Formula & Symmetry & Case & Theory & Remark & Calculated band-gap energy [eV] & measured \\
\hline
Sn$_{3}$S$_{5}$Se & P3m1 & - & HSE06+D3(BJ) & - & 0.6 & - \\
alpha-SnO & P4/nmm & - & DFT (LDA) & doubtful: the gap is so narrow that the bands may be crossed or inverted & 0.1 & band gap 0.7 eV (indirect, optical absorption) \\
Sb4GaP3As2 & Cm & on the lattice of In4GaP3As2 & TASK & - & 0.0 & - \\
WPt7 & I4/mmm & - & SCAN & - & 0.0 & - \\
Sc$_{2}$SbSe & R$\bar{3}$m & (11$\bar{2}$0) biaxial strain, ε = -2.4% & DFT (LDA) & - & 0.0 & - \\
C$_{20}$H$_{46}$N$_{2}$O$_{2}$Zn$_{2}$ & P$\bar{1}$ & - & DD-PBE0 & - & 7.1 & - \\
RbVN$_{2}$ & Fd$\bar{3}$m & in the CsVN$_{2}$ lattice & SG4 & - & 0.5 & - \\
Pt$_{2}$NbS$_{6}$ & C2/m & - & r²SCAN+rVV10 & - & 0.0 & - \\
y-Y$_{2}$Si$_{2}$O$_{7}$ & - & (010) biaxial strain, ε = +0.5% & DFT (PBEsol) & - & 5.2 & - \\
wurtzite BeO & P6$_{3}$mc & applied [11$\bar{2}$0]–[1$\bar{1}$00] shear of +3.6% & DSH & - & 11.4 & unstrained BeO (P63mc): band gap 10.6 eV \\
OsSn$_{2}$ & I4/mcm & uniaxially strained by +3% along [100] & DFT (r2SCAN) & - & 0.0 & - \\
Sc$_{2}$Ga$_{3}$ & Immm & - & OFR2 & - & 0.0 & - \\
BaTa$_{2}$S$_{6}$ & C2/m & - & r²SCANh & - & 2.1 & - \\
Sn2S3 & R-3m & - & hybrid DFT (HSE06) & - & 0.4 & Sn2S3 (Pnma): band gap 1.09 eV \\
Hf$_{6}$NiPt & Pm$\bar{3}$ & - & hybrid DFT (HSE06) & - & 0.0 & - \\
MgSiO$_{3}$ post-perovskite & - & uniaxially strained by +1.2% along [100] & DD-RSH-CAM & - & 8.8 & unstrained MgSiO3 (enstatite, Pbca): band gap 8.8 eV (300 K, normal-incidence specular reflectance) \\
orthorhombic tridymite (SiO$_{2}$) & C222$_{1}$ & (010) biaxial strain, ε = +2.4% & hybrid DFT (HSE06) & - & 7.3 & unstrained SiO2 (phase not stated): band gap 9.0 eV (300 K) \\
Zr$_{5}$MnRh$_{4}$ & P4/mmm & in the Ti$_{5}$MnRh$_{4}$ lattice & hybrid DFT (HSE06) & - & 0.0 & - \\
TaW$_{3}$S$_{8}$ & P$\bar{6}$m2 & - & vdW-DF-C09 & - & 0.0 & - \\
CsKTl$_{2}$Se$_{4}$ & I4 & - & r²SCANh & - & 2.0 & - \\
PdAuSn$_{6}$ & R$\bar{3}$ & - & BLYP & - & 0.0 & - \\
W$_{2}$Ru$_{5}$Ni & Amm2 & under biaxial strain of +2% in the (001) plane, other dimensions fixed & hybrid DFT (HSE06) & - & 0.0 & - \\
IrRu$_{3}$ & Pm$\bar{3}$m & - & DFT (r2SCAN) & - & 0.0 & - \\
C$_{4}$H$_{11}$NO$_{2}$Te & Pmn2$_{1}$ & - & M11 & - & 9.0 & - \\